DFT results

We ran scalar-relativistic CCSD(T) on a free pair of neutral krypton and xenon atoms (lowest electronic state found, relative to the separate atoms) (remark: the same calculation in r2SCAN missed its lab check on noble gases' repulsion below 80 eV) and found that its interaction energy at a separation of 1.1 Å is 181.4 eV, its interaction energy at a separation of 1.2 Å is 128.9 eV, its interaction energy at a separation of 1.3 Å is 92.32 eV, its interaction energy at a separation of 1.4 Å is 66.69 eV, its interaction energy at a separation of 1.5 Å is 49.04 eV and its interaction energy at a separation of 1.6 Å is 36.83 eV. When a free pair of neutral cadmium and iodine atoms (lowest electronic state found, relative to the separate atoms) is calculated with scalar-relativistic ωB97M-V (remark: not checked against measurements), the interaction energy at a separation of 1.4 Å is 51.92 eV, the interaction energy at a separation of 1.5 Å is 34.41 eV, the interaction energy at a separation of 1.6 Å is 22.74 eV, the interaction energy at a separation of 1.8 Å is 9.433 eV, the interaction energy at a separation of 2 Å is 3.183 eV and the interaction energy at a separation of 2.2 Å is 0.316 eV.